Calculated properties

With PBE, we obtain for a (11-20)-oriented ordered Cs₀.₅Na₀.₅Cl surface (R-3m) (8.9 Å film) an E_vac − E_VBM of 5.86 eV.

With rev-vdW-DF2, we obtain for BiV₃Sb (R-3m) (remark: doubtful: it includes the strain energy of another functional's geometry) a ΔH_mix relative to V₃Sb₂ (R-3m) and V₃Bi₂ (R-3m) of 20.36 meV per atom.